Computed values

PBE+rVV10L predicts that the titanium tin telluride TiSn2Te6 (space group P-3m1, #164) has a computed band-gap energy of 0.00 eV.

HSE06@PBE gives rhombohedral KAsF6 (uniaxially strained by +3% along [11-20], zero transverse strain) a computed band-gap energy of 7.25 eV.

HSE06 predicts that 4H-SiC (space group P6_3mc, #186) (-2% [0001] uniaxial strain) has a computed band-gap energy of 3.11 eV. Experimentally, unstrained SiC (4H, P63mc) has a band gap of 3.2 eV (indirect).

r2SCAN gives the gold lithium oxide AuLi7O4 (space group R-3m, #166) a computed band-gap energy of 2.97 eV.

PBEsol0 predicts that the thallium scandium selenide TlScSe2 (space group R-3m, #166) has a computed band-gap energy of 1.62 eV.

r2SCAN gives an isolated sheet of copper oxide CuO (same cell size and shape as SnO) a computed band-gap energy of 0.00 eV.

GW (G0W0 from PBE) predicts that the titanium germanide TiGe (space group F-43m, #216) (remark: doubtful: the step to a band edge, which was taken from another method's bands, may not hold here) has a computed band-gap energy of 0.44 eV.

PW91 gives an isolated sheet of NbSSe a computed band-gap energy of 0.00 eV.

LDA predicts that ordered MoSe0.5Te1.5 (space group P3m1, #156) (-3% [0001] uniaxial strain) has a computed band-gap energy of 0.23 eV.

vdW-DF-cx predicts that the gold bismuth scandium oxide Au2BiScO4 (space group P-3m1, #164) (same cell size and shape as Au2BiGaO4) has a computed band-gap energy of 1.02 eV.

PBE predicts that the Ta-Nb-V-Mn compound TaNbV3Mn (space group R3m, #160) (+1% isotropic strain within the (0001) plane) has a computed band-gap energy of 0.00 eV.

HSE06@PBE predicts that Sr2H3I (space group P-3m1, #164) (-1% [1-100] uniaxial strain) has a computed band-gap energy of 3.03 eV.